Computed values

According to DFT-r2SCAN, a W atom occupying a Mo lattice site in Mo2Cr3Fe (space group R-3m) (substitution level 1/8) has a lattice parameter along the a axis of 4.691 Å, a unit cell dimension c of 11.89 Å, an average distance from the impurity site to the 16 nearest atoms of 2.813 Å and a relative change in volume per atom of -0.006 %.
According to HSE06+D3, TeBiCl (space group Cmc21) has a lattice parameter along the a axis of 4.253 Å, a b lattice parameter of 7.362 Å, a unit cell dimension c of 12.94 Å, a ρ of 6.100 g/cc, a ⟨dNN⟩ of 2.974 Å and an average distance from Bi to its 6 nearest neighbors of 2.982 Å.
At the DFT-PBEsol level, a Nb atom occupying a Bi lattice site in Bi2O2Te (space group I4/mmm) (substitution level 1/10) shows a lattice parameter along the a axis of 3.948 Å, a unit cell dimension c of 12.49 Å, an average distance from the impurity site to the 4 nearest atoms of 1.992 Å and a relative change in volume per atom of -2.019 %.
According to DFT-r2SCAN, a Hf atom occupying a Zr lattice site in ScZr2Al (space group P4/mmm) (Hf doping level: 25%) has a lattice parameter along the a axis of 4.365 Å, a unit cell dimension c of 4.374 Å, an average distance from the impurity site to the 12 nearest atoms of 3.089 Å and a relative change in volume per atom of -0.686 %.
According to DFT-r2SCAN, Al substituting for Sn in TiSnS4 (space group Pnc2) (1 in 4) has a lattice parameter along the a axis of 6.180 Å, a b lattice parameter of 5.493 Å, a unit cell dimension c of 7.102 Å, an average distance from the impurity site to the 6 nearest atoms of 2.418 Å and a relative change in volume per atom of -2.845 %.
According to DFT-r2SCAN, a Hf atom occupying a Ta lattice site (site 1 of 2) in TaIr (space group Pmma) (substitution level 1/12) has a lattice parameter along the a axis of 13.80 Å, a b lattice parameter of 2.877 Å, a unit cell dimension c of 4.827 Å, an average distance from the impurity site to the 12 nearest atoms of 2.854 Å and a relative change in volume per atom of 0.696 %.
According to DFT-r2SCAN, an In atom occupying a Sn lattice site (site 5 of 5) in Sn5Ge8C (space group Cm) (substitution level 1/15) has a lattice parameter along the a axis of 7.163 Å, a b lattice parameter of 4.134 Å, a unit cell dimension c of 23.96 Å, an average distance from the impurity site to the 4 nearest atoms of 2.588 Å and a relative change in volume per atom of -0.203 %.
At the DFT-PBEsol level, Ag4SnSb (space group P4/mmm) shows a lattice parameter along the a axis of 3.700 Å, a unit cell dimension c of 8.557 Å, a ρ of 9.526 g/cc, a ⟨dNN⟩ of 2.836 Å and a minimum atomic pair distance r_min of 2.828 Å.
At the DFT-r2SCAN level, ZrSi2 (space group P2_1/m) shows a lattice parameter along the a axis of 3.688 Å, a b lattice parameter of 3.668 Å, a unit cell dimension c of 7.654 Å, a ρ of 4.871 g/cc, a ⟨dNN⟩ of 2.570 Å and an average distance from Zr to its 10 nearest neighbors of 2.814 Å. In the lab, ZrSi2 (Cmcm) shows a density of 4.9 g/cm³ (theoretical density).
According to DFT-r2SCAN, TiGeO4 (space group I41md) has a lattice parameter along the a axis of 6.351 Å and a unit cell dimension c of 5.877 Å.
At the DFT-r2SCAN level, N substituting for O (4-fold site) in Ni3O8 (space group R-3) (1 in 24) (remark: not the ground state) shows a lattice parameter along the a axis of 6.583 Å, a unit cell dimension c of 7.955 Å, a mean shortest interatomic distance from the doping site of 1.358 Å and a relative change in volume per atom of -0.798 %.
According to DFT-r2SCAN, ordered Ga1.5Al0.5NP (space group P1) has a lattice parameter along the a axis of 3.499 Å, a b lattice parameter of 6.103 Å and a unit cell dimension c of 12.00 Å.
At the DFT-PBEsol level, RuRhFe2P4 (space group Pm) shows a lattice parameter along the a axis of 5.224 Å, a b lattice parameter of 3.184 Å, a unit cell dimension c of 5.848 Å, a ρ of 7.504 g/cc, a ⟨dNN⟩ of 2.226 Å and a lattice angle β of the conventional cell of 90.25 degrees.
According to DFT-r2SCAN, Na2Li2HfO4 (space group C2/m) has a lattice parameter along the a axis of 10.90 Å, a b lattice parameter of 3.189 Å and a unit cell dimension c of 7.735 Å.
At the DFT-r2SCAN level, a Zr atom occupying a Ba lattice site (4-fold site) in palmierite-type Ba3Nb2O8 (substitution level 1/6) shows a lattice parameter along the a axis of 6.036 Å, a unit cell dimension c of 20.58 Å, an average distance from the impurity site to the 4 nearest atoms of 2.177 Å and a relative change in volume per atom of -4.484 %.
According to DFT-PBEsol, an Al atom occupying a Sn lattice site (site 1 of 3) in ordered Sn0.375Si0.625 (space group Pm) (substitution level 1/12) has a lattice parameter along the a axis of 5.848 Å, a b lattice parameter of 4.106 Å, a unit cell dimension c of 8.218 Å, an average distance from the impurity site to the 4 nearest atoms of 2.497 Å and a relative change in volume per atom of -1.059 %.
At the DFT-r2SCAN level, ordered YGa1.5Al1.5 (space group R-3m) shows a lattice parameter along the a axis of 6.191 Å and a unit cell dimension c of 27.89 Å.
At the r2SCAN+rVV10 level, a P atom occupying a S lattice site (site 2 of 3) in ordered Sn0.5Ge0.5S0.375Se0.625 (space group Pm) (substitution level 1/6) shows a lattice parameter along the a axis of 9.107 Å, a b lattice parameter of 3.862 Å, a unit cell dimension c of 11.01 Å, an average distance from the impurity site to the 3 nearest atoms of 2.494 Å and a relative change in volume per atom of -1.127 %.
At the DFT-r2SCAN level, a Sc atom occupying a Ti lattice site (6-fold site) in Ti2Co (space group Fd-3m) (substitution level 1/16) shows a lattice parameter along the a axis of 11.23 Å, an average distance from the impurity site to the 6 nearest atoms of 2.605 Å and a relative change in volume per atom of 1.622 %.
According to DFT-r2SCAN, W substituting for Ti in Ti2VAu (space group P42/mmc) (1 in 16) has a lattice parameter along the a axis of 5.005 Å, a unit cell dimension c of 4.978 Å, an average distance from the impurity site to the 14 nearest atoms of 2.892 Å and a relative change in volume per atom of -0.060 %.
According to DFT-r2SCAN, Na substituting for Pb (site 3 of 3) in Pb4SeTe3 (space group Pmmm) (1 in 16) has a lattice parameter along the a axis of 4.536 Å, a b lattice parameter of 6.433 Å, a unit cell dimension c of 9.080 Å, an average distance from the impurity site to the 6 nearest atoms of 3.204 Å and a relative change in volume per atom of -1.353 %.
At the DFT-PBEsol level, an I atom occupying a Te lattice site in rock salt SnTe (substitution level 1/16) shows a lattice parameter along the a axis of 6.312 Å, an average distance from the impurity site to the 6 nearest atoms of 3.265 Å and a relative change in volume per atom of 0.897 %.
At the DFT-r2SCAN level, BaMgAuGe2 (space group F222) shows a lattice parameter along the a axis of 6.416 Å, a b lattice parameter of 6.420 Å, a unit cell dimension c of 11.23 Å, a ρ of 7.237 g/cc, a ⟨dNN⟩ of 2.819 Å and an average distance from Ge to its 5 nearest neighbors of 2.699 Å.
According to DFT-r2SCAN, Zr substituting for Y in YSc2 (space group P-3m1) (1 in 9) has a lattice parameter along the a axis of 3.386 Å, a unit cell dimension c of 8.207 Å, an average distance from the impurity site to the 12 nearest atoms of 3.335 Å and a relative change in volume per atom of -1.412 %.
At the DFT-PBEsol level, Ge7SSe5Te (space group Cm) shows a lattice parameter along the a axis of 6.814 Å, a b lattice parameter of 3.934 Å and a unit cell dimension c of 23.22 Å.
At the r2SCAN+D3(BJ) level, a Cl atom occupying a Se lattice site (site 3 of 3) in Sb4Se3 (space group C2/m) (substitution level 1/18) shows a lattice parameter along the a axis of 7.163 Å, a b lattice parameter of 4.154 Å, a unit cell dimension c of 26.85 Å, an average distance from the impurity site to the 3 nearest atoms of 2.974 Å and a relative change in volume per atom of 0.553 %.
According to DFT-r2SCAN, a Pb atom occupying a Ga lattice site (site 2 of 2) in ordered Ga0.75Al0.25Sb (space group Amm2) (Pb doping level: 8.33%) has a lattice parameter along the a axis of 4.390 Å, a b lattice parameter of 8.764 Å, a unit cell dimension c of 12.39 Å, an average distance from the impurity site to the 4 nearest atoms of 2.934 Å and a relative change in volume per atom of 2.658 %.
At the DFT-r2SCAN level, a C atom occupying a N lattice site (next to 3 Mg and 3 Ta) in Mg4Ta3MnN8 (space group R-3m) (substitution level 1/16) shows a lattice parameter along the a axis of 6.174 Å, a unit cell dimension c of 15.22 Å, an average distance from the impurity site to the 6 nearest atoms of 2.179 Å and a relative change in volume per atom of 0.790 %.
According to DFT-PBEsol, chalcopyrite CdSnAs2 (remark: doubtful: the k-mesh, or the interpolation on it, may be too coarse) has a lattice parameter along the a axis of 6.170 Å and a unit cell dimension c of 11.78 Å. As measured, it has a = 6.089, c = 11.925 Å (chalcopyrite, 298 K).
According to DFT-r2SCAN, a Ni atom occupying an Al lattice site in AuAl (space group I4/mcm) (substitution level 1/16) has a lattice parameter along the a axis of 8.768 Å, a unit cell dimension c of 4.731 Å, an average distance from the impurity site to the 6 nearest atoms of 2.587 Å and a relative change in volume per atom of -0.767 %.
At the DFT-r2SCAN level, a Cl atom occupying an O lattice site (next to 1 Ni and 2 W) in wolframite-type NiWO4 (substitution level 1/16) (remark: not the ground state) shows a lattice parameter along the a axis of 4.716 Å, a b lattice parameter of 5.727 Å, a unit cell dimension c of 5.006 Å, an average distance from the impurity site to the 3 nearest atoms of 2.366 Å and a relative change in volume per atom of 6.111 %.
At the DFT-r2SCAN level, a Sb atom occupying an Al lattice site in delafossite AgAlO2 (space group R-3m) (substitution level 1/16) shows a lattice parameter along the a axis of 2.892 Å, a unit cell dimension c of 18.78 Å, an average distance from the impurity site to the 6 nearest atoms of 1.995 Å and a relative change in volume per atom of 2.985 %.